DFT results

Q: What does r²SCAN+rVV10 give for the etch step (*O)3SiCl + H2O(g) → (*O)2SiCl(OH) + *OH (H2O breaking the Si-O back bond) on Cl-terminated α-cristobalite SiO2(101) (4.9 Cl nm⁻²) (computational cell spanning 1.63 nm² in the surface plane) (remark: charges from the smooth valence density)?
A: The total Bader charge of the gas-derived atoms in the adsorbed product state is -0.09 e.

Q: What does r²SCAN+rVV10 give for the etch step Cl2(g) → Cl (on 1 O and 1 Zn) + Cl (on 2 Zn), with the surface's Zn-O formed, and Zn-O parted (Cl2 breaking its Cl-Cl bond) on bare wurtzite ZnO(10-10) (1.34 nm² cell) (remark: charges from the smooth valence density)?
A: The Σq_Bader (gas-derived atoms, TS) is -0.48 e and the total Bader charge of the gas-derived atoms in the adsorbed product state is -0.45 e.

Task: estimate the r²SCAN+rVV10 result for the etch step COF2(g) → COF (on 1 As) + F (on 1 Ga) (COF2 breaking its C-F bond) on bare (110)-oriented GaAs substrate (computational cell spanning 1.35 nm² in the surface plane) (remark: charges from the smooth valence density).
Answer: total Bader charge of the gas-derived atoms in the adsorbed product state -1.09 e